Calculated properties

Formula, Symmetry, Case, Method, Average outward displacement of the defect's nearest neighbors [Å], Maximum displacement of a host atom from its unrelaxed position [Å]
ZnTiNb2O8, P2, "neutral Ti-on-Nb antisite (6-fold site), 24-atom cell", DFT (r2SCAN), -0.014, 0.184
Sc6Ir5Pt, No. 65, "neutral Sc-on-Ir antisite defect (site 3 of 3), calculated in a cell of 36 atoms", DFT (r2SCAN), 0.027, 0.126
Ge7S2Se3Te2, No. 8, "neutral S-on-Te antisite defect (site 2 of 2), calculated in a cell of 42 atoms", DFT (r2SCAN), -0.086, 0.254
Ca2NH, No. 227, "neutral vacancy on the N sublattice, calculated in a cell of 32 atoms", DFT (r2SCAN), 0.136, 0.194
In5P2As2Sb, Cm, "neutral In vacancy (next to 2 As and 2 P), 30-atom cell", DFT (r2SCAN), -0.198, 0.292
RhPd2In4, No. 139, "neutral In-on-Rh antisite defect, calculated in a cell of 28 atoms", DFT (r2SCAN), 0.124, 0.145
SiGe, Imm2, "neutral Ge vacancy (next to 3 Ge and 1 Si), 32-atom cell", DFT (r2SCAN), -0.143, 0.265
KBiSSe, R3m, "neutral Se-on-S antisite, 28-atom cell", hybrid DFT (HSE06), 0.059, 0.081
Cr2Co, No. 139, "neutral vacancy on the Cr sublattice, calculated in a cell of 27 atoms", DFT (r2SCAN), -0.027, 0.144
Ba4Mg3Zn, P4/mmm, "neutral Zn-on-Mg antisite (next to 8 Ba and 6 Mg), 32-atom cell", DFT (r2SCAN), -0.060, 0.127
InSb5Te9, P3m1, "neutral Te vacancy (site 3 of 9), 45-atom cell", r2SCAN+rVV10, -0.167, 0.433
Ba4SrSn3O12, No. 229, "neutral vacancy on the Sn sublattice, calculated in a cell of 40 atoms", DFT (r2SCAN), 0.124, 0.160
Y4GaTeSe2, No. 10, "neutral Ga-on-Te antisite defect, calculated in a cell of 32 atoms", DFT (r2SCAN), -0.162, 0.191
MgCdZn2O4, No. 160, "neutral Cd-on-Mg antisite defect, calculated in a cell of 32 atoms", DFT (r2SCAN), 0.181, 0.239
Cs2OsCl4Br2, No. 139, "neutral Cl-on-Br antisite defect, calculated in a cell of 36 atoms", DFT (PBEsol), 0.008, 0.038
Cu5Sn, No. 216, "neutral vacancy on the Cu sublattice (16-fold site), calculated in a cell of 24 atoms", DFT (r2SCAN), 0.004, 0.061
CdAl4P4Se, No. 160, "neutral vacancy on the P sublattice (site 2 of 4), calculated in a cell of 40 atoms", DFT (r2SCAN), -0.139, 0.339
K3TaSeTe3, No. 160, "neutral Te-on-Ta antisite defect, calculated in a cell of 32 atoms", hybrid DFT (HSE06), 0.205, 0.246
ZnCd3Se4, No. 215, "neutral vacancy on the Se sublattice, calculated in a cell of 32 atoms", DFT (r2SCAN), -0.294, 0.651
Co5Ga3Sn2, P21/m, "neutral Co-on-Sn antisite (11-fold site), 40-atom cell", DFT (r2SCAN), -0.138, 0.262
Ti4Nb3, No. 11, "neutral vacancy on the Ti sublattice (site 2 of 4), calculated in a cell of 28 atoms", DFT (r2SCAN), -0.112, 0.711
Sc3HfCo4, No. 47, "neutral Sc-on-Hf antisite defect, calculated in a cell of 32 atoms", DFT (r2SCAN), 0.032, 0.033
MoCo3Si4, No. 146, "neutral Mo-on-Si antisite defect (next to 6 Co, 1 Mo and 6 Si), calculated in a cell of 32 atoms", DFT (r2SCAN), 0.047, 0.224
TiNb5Mo6, Immm, "neutral Nb-on-Mo antisite (next to 6 Nb and 2 Ti), 24-atom cell", DFT (r2SCAN), 0.036, 0.046